First-principles data

Within r2SCAN, interstitial Au in a-Si:H with 10 at.% H (in the -1 charge state, mean over the most stable site of each cell) (remark: this method missed its lab check; a learned potential made the glass) is found to have a nearest-neighbor distance of Au of 2.40 Å.